Calculated properties

Within r2SCAN meta-GGA, D1a WNi4 (+1.5% (110) biaxial strain) is found to have a c lattice constant of 3.571 Å, a density ρ of 12.04 g/cm3, a mean NN distance of 2.508 Å, a smallest first-neighbour distance of tungsten of 2.519 Å, a maximum distance from W to its first-shell neighbors of 2.565 Å and a relative change in the (110) interplanar spacing of -1.552 %. In the lab, unstrained WNi4 (β, D1a MoNi4-type, I4/m) shows a = 5.73, c = 3.533 Å.

Within MS2, Sr2Au6In (#225) (remark: doubtful: it includes the strain energy of another functional's geometry) is found to have an enthalpy of formation of -0.45 eV/atom.